crystal	system	functional	remark	dopant formation energy with bixbyite Y2O3 as source and monoclinic ZrO2 as sink [eV per Y]	doping-induced shift of the dopant-side vacuum level relative to the far-side vacuum level [eV]
freestanding (001)-oriented antipolar Pbca ZrO2 thin film with a thickness of 6 cation layers	indexed with a = 10.1 Å, b = 5.3 Å, c = 5.1 Å, no adsorbates, Y-doped in the second cation layer, 2 Y on Zr sites and 1 O vacancy per 53 Å² cell	LDA on r2SCAN+rVV10 geometries	not checked against measurements	-0.287	1.02